Simulation summary

WC predicts that tetragonal AsRbSr (space group P4/nmm, No. 129) has an electron effective mass m* of 0.21 m₀.

GGA-PBEsol predicts that rhombohedral Al₇As₃P₄ (space group R3, No. 146) has an electron effective mass m* of 0.31 m₀.

GGA-PBEsol gives monoclinic HgPbSe₂Te₂Zn₂ (space group Cm, No. 8) an electron effective mass m* of 0.39 m₀.

TASK predicts that tetragonal KRbTe (space group P4/nmm, No. 129) has an electron effective mass m* of 0.35 m₀.

GGA-PBEsol gives tetragonal H₅InK₂ (space group P4/mmm, No. 123) an electron effective mass m* of 0.40 m₀.

BLYP gives orthorhombic ORb (space group Immm, No. 71) (on the lattice of CsO) an electron effective mass m* of 0.80 m₀.

AM05 gives LuCuOS (space group Cmme) an electron effective mass m* of 0.58 m₀.

SOGGA predicts that tetragonal AsCa₂NaO (space group P4/mmm, No. 123) has an electron effective mass m* of 0.20 m₀.

SCAN gives Ag2HgSiS2Se2 (space group Fmm2) an electron effective mass m* of 0.11 m₀.

WC predicts that orthorhombic GaLiSSe (space group I2₁2₁2₁, No. 24) has an electron effective mass m* of 0.27 m₀.

r²SCAN predicts that monoclinic PbSe₂Sr₄Te₃ (space group Cm, No. 8) (remark: doubtful) has an electron effective mass m* of 0.20 m₀.

r²SCAN predicts that monoclinic Ag₂In₂Se₃Te₃Zr₂ (space group Pm, No. 6) has an electron effective mass m* of 0.75 m₀.

r²SCAN gives orthorhombic Cd₂Mg₂SSe₂Te (space group Amm2, No. 38) an electron effective mass m* of 0.18 m₀.

vdW-DF-cx gives antiperovskite BiMg₃N an electron effective mass m* of 0.21 m₀.

HSE06 predicts that PbZn3Se3Te (space group P3m1) has an electron effective mass m* of 0.87 m₀.

rVV10 predicts that triclinic AlCl₈InY₂ (space group P1̄, No. 2) (remark: doubtful) has an electron effective mass m* of 0.95 m₀.